Computed values

IrPt5 intermetallic (space group C2/m) was studied in PET-MAD-S 1.6 (machine-learned potential), where its mean atomic volume equals 15.2 Å³ per atom. Within MACE-MPA-0 (machine-learned potential), Sn4Pb4SeTe7 (space group R3m) (at 3 GPa) is found to have a mean atomic volume of 31.2 Å³ per atom.